{"compound": "rhombohedral CoNiSi2Sb2", "space_group": "#160", "method": "MACE-MPA-0 (machine-learned potential)", "K0 [GPa]": 118}